Calculated properties

Compound, System, Method, Remark, Result
amorphous 1:4:1 indium-gallium-zinc oxide, "Ga atom (bonded to 4 O; to 5 O without the defect; 2.40 Å from the defect) at an O vacancy (charge 0; the missing O was bonded to 3 Ga; nearest metals Ga at 1.6 Å, Ga at 1.7 Å, Ga at 2.4 Å, Ga at 2.8 Å and Ga at 3.2 Å)", DFT (r2SCAN), not checked against measurements; a learned potential made the glass; with the core hole its sign may differ, initial-state Ga 1s binding-energy shift (relative to its element's mean in the defect-free film) 0.17 eV; initial-state Ga 1s binding-energy shift (relative to the same atom without the defect) 0.13 eV
amorphous form of InGaZnO4, "Ga atom (bonded to 4 O; 2.87 Å from the defect) at interstitial H (charge -1; as H on metal; nearest metals Ga at 1.8 Å, In at 2.0 Å, Zn at 2.3 Å, Ga at 2.9 Å and In at 3.2 Å)", DFT (r2SCAN), "not checked against measurements; a learned potential made the glass; usually not the lowest form at this charge; includes a lasting rearrangement of the glass; without the cell's charged background, about 0.2 eV higher per unit of positive charge; with the core hole its sign may differ", initial-state Ga 1s binding-energy shift (relative to its element's mean in the defect-free film) 0.00 eV; initial-state Ga 1s binding-energy shift (relative to the same atom without the defect) -0.08 eV
amorphous Ga2O3, "Ga atom (bonded to 4 O; 2.77 Å from the defect) at interstitial H (charge +1; as a hydroxyl; nearest metals Ga at 2.5 Å, Ga at 2.7 Å, Ga at 2.8 Å, Ga at 2.8 Å and Ga at 2.8 Å)", DFT (r2SCAN), "not checked against measurements; a learned potential made the glass; without the cell's charged background, about 0.2 eV higher per unit of positive charge; with the core hole its sign may differ", initial-state Ga 1s binding-energy shift (relative to its element's mean in the defect-free film) 0.15 eV; initial-state Ga 1s binding-energy shift (relative to the same atom without the defect) 0.08 eV
amorphous In-Ga-Zn oxide (In:Ga:Zn = 1:1:2), "Ga atom (bonded to 4 O; 3.28 Å from the defect) at interstitial H (charge -1; as a hydroxyl; nearest metals Ga at 2.4 Å, In at 2.6 Å, Zn at 2.9 Å, Ga at 3.1 Å and Ga at 3.3 Å)", DFT (r2SCAN), "not checked against measurements; a learned potential made the glass; metals trap two of the electrons, and in HSE06 such forms are almost never as stable as charge +1; includes a lasting rearrangement of the glass; without the cell's charged background, about 0.2 eV higher per unit of positive charge; with the core hole its sign may differ", initial-state Ga 1s binding-energy shift (relative to its element's mean in the defect-free film) 0.07 eV; initial-state Ga 1s binding-energy shift (relative to the same atom without the defect) -0.27 eV
amorphous In-Ga oxide (In:Ga = 1:1), "Ga atom (neighbours O at 1.82, 1.83, 1.84 and 1.92 Å; nearest metal In at 2.77 Å), defect-free, quenched sample 3", DFT (r2SCAN), not checked against measurements; a learned potential made the glass, initial-state Ga 1s binding-energy shift (relative to its element's mean in the defect-free film) 0.11 eV
amorphous Ga-Zn oxide (Ga:Zn = 5:1), "Ga atom (bonded to 4 O and 1 H; to 4 O without the defect; 1.99 Å from the defect) at interstitial H (charge -1; as H on metal; nearest metals Ga at 1.7 Å, Ga at 2.0 Å, Ga at 2.2 Å, Ga at 2.7 Å and Ga at 2.9 Å)", DFT (r2SCAN), "not checked against measurements; a learned potential made the glass; usually not the lowest form at this charge; without the cell's charged background, about 0.2 eV higher per unit of positive charge; with the core hole its sign may differ", initial-state Ga 1s binding-energy shift (relative to its element's mean in the defect-free film) -0.26 eV; initial-state Ga 1s binding-energy shift (relative to the same atom without the defect) 0.09 eV
amorphous 1:3:2 indium-gallium-zinc oxide, "Ga atom (bonded to 4 O; to 5 O without the defect; 3.41 Å from the defect) at interstitial H (charge -1; as a hydroxyl; nearest metals Ga at 2.4 Å, Zn at 2.5 Å, In at 3.1 Å, Ga at 3.4 Å and Zn at 3.7 Å)", DFT (r2SCAN), "not checked against measurements; a learned potential made the glass; it may ionize in a larger cell; metals trap two of the electrons, and in HSE06 such forms are almost never as stable as charge +1; without the cell's charged background, about 0.2 eV higher per unit of positive charge; with the core hole its sign may differ", initial-state Ga 1s binding-energy shift (relative to its element's mean in the defect-free film) -0.04 eV; initial-state Ga 1s binding-energy shift (relative to the same atom without the defect) -0.19 eV
amorphous In-Ga oxide (In:Ga = 1:5), "Ga atom (bonded to 4 O; 3.44 Å from the defect) at an O vacancy holding one H (charge +1; as H on metal; the missing O was bonded to 1 In and 2 Ga; nearest metals Ga at 1.8 Å, In at 2.2 Å, Ga at 2.3 Å, Ga at 3.4 Å and Ga at 3.7 Å)", DFT (r2SCAN), "not checked against measurements; a learned potential made the glass; without the cell's charged background, about 0.2 eV higher per unit of positive charge; with the core hole its sign may differ", initial-state Ga 1s binding-energy shift (relative to its element's mean in the defect-free film) 0.16 eV; initial-state Ga 1s binding-energy shift (relative to the same atom without the defect) 0.08 eV